Compound, Case, Theory, Remark, ⟨ε∞⟩
monoclinic (P21/c) Hf0.5Zr0.5O2 with Si on 3.12% of the cation sites and Ce on 3.12% of the cation sites, "stress-free, one quasi-random Hf15Zr15SiCeO64 cell", LDA, not checked against measurements, 5.14
polar orthorhombic (Pca21) Hf0.25Zr0.75O2 with Ti on 3.12% of the cation sites, "stress-free, one quasi-random Zr24Hf7TiO64 cell", r²SCAN+rVV10, not checked against measurements, 5.05
"(Ga, P)-codoped t-Hf0.5Zr0.5O2 (P42/nmc) with dopants on 6.25% and 6.25% of cation sites, respectively", "stress-free, one quasi-random Hf14Zr14Ga2P2O64 cell", r²SCAN, "not checked against measurements; the tetragonal cell is distorted, and is tetragonal only on average", 4.69
monoclinic (P21/c) Hf0.5Zr0.5O2 with Sc on 6.25% of the cation sites and P on 6.25% of the cation sites, "stress-free, one quasi-random Hf14Zr14Sc2P2O64 cell", LDA, not checked against measurements, 4.96
"Al-doped, O-deficient tetragonal ZrO2 (P42/nmc) with Al on 12.5% of cation sites and compensating vacancies on 3.12% of O sites", "clamped to the polar phase's (001) plane at -2% biaxial strain, in its own lowest orientation, one quasi-random Zr28Al4O62 cell", GGA-PBEsol, "not checked against measurements; the tetragonal cell is distorted, and is tetragonal only on average", 5.27
"(Sc, W)-codoped t-Hf0.5Zr0.5O2 (P42/nmc) with dopants on 12.5% and 6.25% of cation sites, respectively", "stress-free, one quasi-random Hf13Zr13Sc4W2O64 cell", GGA-PBEsol, "not checked against measurements; the tetragonal cell is distorted, and is tetragonal only on average", 5.37
polar Pca2₁ Hf0.5Zr0.5O2 with cation-site La and anion-site Cl fractions of 6.25% and 3.12% respectively, "stress-free, one quasi-random Hf15Zr15La2O62Cl2 cell", HSE06, not checked against measurements, 4.57
monoclinic (P21/c) HfO2 with Y on 12.5% of the cation sites and Mo on 6.25% of the cation sites, "stress-free, one quasi-random Hf26Y4Mo2O64 cell", GGA-PBEsol, not checked against measurements, 5.20
monoclinic P21/c HfO2 co-doped with Ba (3.12%) and Mo (3.12%) on the cation sublattice, "stress-free, one quasi-random Hf30BaMoO64 cell", r²SCAN+rVV10, not checked against measurements, 4.76
"Sc-doped, O-deficient tetragonal ZrO2 (P42/nmc) with Sc on 12.5% of cation sites and compensating vacancies on 3.12% of O sites", "clamped to the polar phase's (001) plane at -2% biaxial strain, in its own lowest orientation, one quasi-random Zr28Sc4O62 cell", LDA, not checked against measurements, 5.50
polar orthorhombic (Pca21) HfO2 with Mg on 3.12% of the cation sites and Nb on 6.25% of the cation sites, "stress-free, one quasi-random Hf29Nb2MgO64 cell", HSE06, not checked against measurements, 4.48
monoclinic (P21/c) HfO2 with Sr on 3.12% of the cation sites and Mo on 3.12% of the cation sites, "stress-free, one quasi-random Hf30SrMoO64 cell", LDA, not checked against measurements, 5.15